{"compound": "SrP", "space_group": "P-6m2", "method": "OFR2", "heat of formation [eV per atom]": -1.11}
{"compound": "Cd2GeS4", "space_group": "I-42m", "method": "RPA@r2SCAN", "heat of formation [eV per atom]": -0.71}
{"compound": "Sr₂HfS₄", "space_group": "I4/mmm", "method": "hybrid DFT (HSE06)", "heat of formation [eV per atom]": -1.99}
{"compound": "Al₂TeSe", "space_group": "P6̄m2", "method": "optPBE-vdW", "heat of formation [eV per atom]": -0.59}